At the r2SCAN meta-GGA level, Zn₄SSeTe₂ in I4̄ shows a calculated largest energy gap near the Fermi level of 1.859 eV and a calculated energy separation between the highest filled and lowest empty states of 1.859 eV.